Calculated properties

When tetragonal Y2ZrP3 (I4/mmm) is calculated with DFT (PBEsol), the volume is 20.4 Å^3/atom.
When cesium-site potassium (K_Cs) in tetragonal Cs2NaErF6 (I4/mmm) (on 1 of 6 sublattice sites) is calculated with HSE06 hybrid DFT (remark: not the ground state; doubtful: a reported test of magnetic order or of stability may not show what is said of it), the calculated max. energy gap near E_F is 7.312 eV, the calculated energy gap between occupied and unoccupied states is 7.312 eV and the total magnetization of the cell is 9 μB.